| crystal | symmetry | system | theory | result |
|---|---|---|---|---|
| BiFe3O6 | P212121 | - | r²SCAN+U+rVV10 | magnetization M 0.5 Bohr magnetons per atom |
| TaCN3 | R32 | - | r²SCAN+rVV10 | ΔEf -0.4 eV per atom |
| Sr3Nb2As4 | Pmc21 | - | r2SCAN meta-GGA | ΔEf -1.0 eV per atom |
| NaSrAuHgAs2 | P3m1 | - | r²SCAN+rVV10 | bulk modulus B0 51 GPa |
| TiTa3N6 | Ia-3 | - | r2SCAN meta-GGA | density ρ 9.84 g/cm^3; decomposition energy (negative if stable) 73 meV/atom; cohesive energy 7.06 eV per atom; total DOS at the Fermi energy 0.27 per eV per atom |
| CrAg | P4/nmm | - | r2SCAN meta-GGA | density ρ 8.20 g/cm^3; decomposition energy (negative if stable) 242 meV/atom; cohesive energy 2.94 eV per atom; total DOS at the Fermi energy 0.43 per eV per atom |
| Mg4VO5 | R-3m | - | r²SCAN+U | theoretical smallest direct gap 2.54 eV |
| TlTiF5 | Pnma | - | r²SCAN+rVV10 | density ρ 5.24 g/cm^3; decomposition energy (negative if stable) -11 meV/atom; cohesive energy 4.93 eV per atom |
| HgCoS2 | R3m | - | r2SCAN meta-GGA | mean atomic volume 22 Å³ per atom |
| DyFe3Co2 | P6/mmm | compare: mixture | PBEsol against the same mixture relaxed again | PBEsol energy relative to the mixture of competing phases -46 meV/atom |
| Na2Pb | Cmcm | - | r2SCAN meta-GGA | density ρ 4.97 g/cm^3; cohesive energy 1.89 eV per atom; total DOS at the Fermi energy 0.354 per eV per atom |
| Bi2NiTcO6 | R3 | - | r²SCAN+rVV10 | density ρ 9.01 g/cm^3; decomposition energy (negative if stable) 28 meV/atom; cohesive energy 4.79 eV per atom |